Computed values

Calculations on Cl on N's site in a stack of amorphous HfO2 between TiN(001) electrodes with 5.2 more O per nm² (in the electrode's outer plane at interface 1, at a site bonded to 1 Hf + 5 Ti, 8.6×10¹³ per cm²) with DFT (PBEsol) (remark: one site in one model; includes another atom's leaving its site; another form of the defect shifts it differently; only its sign was checked against measurements) yield a change in electron barrier height, ΔΦB,n (positive = higher EWF) of -0.27 eV.

Calculations on interstitial H in a stack of orthorhombic Hf0.5Zr0.5O2 between TiN(111) electrodes (1.8 Å from the outermost atomic plane of the electrode at interface 1, 6.3×10¹³ cm⁻²) with hybrid DFT (HSE06) (remark: one site in one model; the oxide holds a little charge at the Fermi level; run without spin; only its sign was checked against measurements) yield a change in electron barrier height, ΔΦB,n (positive = higher EWF) of 0.00 eV.

With hybrid DFT (HSE06), we obtain for N_i in a stack of amorphous Al2O3 between Mo(110) electrodes at 6.2 excess O per square nanometre (1.3 Å from the outermost atomic plane of the electrode at interface 1, 8.9×10¹³ cm⁻²) (remark: one site in one model; the defect moves or rebonds away from this site; only its sign was checked against measurements) a change in electron barrier height, ΔΦB,n (positive = higher EWF) of 0.38 eV.

With LAK, we obtain for interstitial O in a stack of monoclinic ZrO2(010) between TiN(001) electrodes (4.1 Å inside the electrode from interface 1, 9.2×10¹³ per cm²) (remark: one site in one model; the defect moves or rebonds away from this site; only metastable here; only its sign was checked against measurements) a change in electron barrier height, ΔΦB,n (positive = higher EWF) of 0.02 eV.